Computed values

| formula | method | remark | result |
|---|---|---|---|
| Ti5Si3 in contact with InAlP2(110) | r²SCAN | - | energy per unit interface area 0.58 J m-2 |
| PtSi in contact with Si(111), with interfacial Ge | r2SCAN with HSE06 band edges | this method failed its lab check | electron injection barrier 0.64 eV; hole injection barrier 0.48 eV |
| C2/m Al2O3(100) on I-42d CuAlTe2(103) | r2SCAN+rVV10 | - | ideal work of separation 0.35 J m-2; shortest distance across the interface 1.87 angstrom; interface dipole barrier -1.07 eV |
| amorphous SiO2/largely crystalline HfO2 with an oxide layer of 50% Ga and 50% Ti | r²SCAN | a learned potential made the glass | Vt shift 0.102 V; thickness gain 2.291 angstrom; formation energy per cation from the crystalline oxide 0.195 eV |
| I4/mcm W2B(001) on Fm-3m CaF2(110) | r2SCAN+rVV10 | - | shortest distance across the interface 2.06 angstrom; interface dipole barrier 2.64 eV |
| RhGe on AlGaN2(0001) | r2SCAN with HSE06 band edges | this method failed its lab check | electron injection barrier 2.04 eV; hole injection barrier 2.15 eV |
| BaTiO3/PbTixGe1−xO3 (x = 0.5) interface, (001) orientation, at the in-plane lattice constant of BaTiO3 | a dielectric-dependent hybrid with spin–orbit coupling | this method failed a lab check: barrier for electrons | ΔEc (PbTi0.5Ge0.5O3 relative to BaTiO3) 0.826 eV |
| film of TaB2(0001) on InSe(0001) (P-6m2) | r2SCAN+rVV10 | - | shortest distance across the interface 2.51 angstrom; interface dipole barrier -0.14 eV |
| Pt(001)–AlN(10−10) interface | r2SCAN+rVV10 | this method failed its lab check | ideal work of separation 3.03 J m-2; metal–substrate work of adhesion Wa (not exceeding 2σ_metal) 3.03 J m-2; Young contact angle θY 78 degrees |
| RuAl(110) on a Gd3Ga5O12(110) substrate | r2SCAN+rVV10 with HSE06 band edges | this method failed a lab check: a barrier's change between two metals on one substrate; 4f levels left out | electron injection barrier 1.38 eV; hole injection barrier 3.82 eV |
| Nb(100) contact to 1L-WS2 | r2SCAN+rVV10 | the sheet didn't stay whole | unrelaxed interfacial cleavage energy 2.386 J m-2; interlayer distance 2.177 angstrom; contact work function 3.653 eV; shift of the vacuum level caused by the 2D overlayer 0.853 eV |
| film of Ag2F(10-10) on Sn2S3(001) | r2SCAN+rVV10 | this method failed a lab check: work of separation | ideal work of separation 0.62 J m-2 |